Simulation summary

At the HSE06+D3 level, LaCu3S3 in Pnma shows a calculated smallest direct gap of 2.01 eV, a calculated SOC-corrected band gap of 1.89 eV, a ρ of 6.00 g/cm³ and a formation energy ΔEcp relative to the most competing phases of 0 meV atom⁻¹.
According to r2SCAN meta-GGA, Nb13VAlB30 in P-6m2 has a ρ of 6.52 g/cm³, a formation energy ΔEcp relative to the most competing phases of 31 meV atom⁻¹, a cohesive energy of the solid of 6.87 eV atom⁻¹ and a N(EF) of 0.31 per eV per atom.
According to r2SCAN meta-GGA, a neutral Pt monovacancy (VPt) in Pt3In2 in Pnma (Pt-rich) has a formation enthalpy of 0.35 eV.
At the r²SCAN+rVV10 (on a learned potential's structures, which DFT didn't relax again where its forces were small, with any size correction from that potential's own relaxations) level, K2PtO2 in I4/mmm (ion: Cu, by: interstitial, directions: 1) (remark: here with no correction for the supercell's size) shows an Em (Cu_i, lowest-barrier path) of 0.63 eV.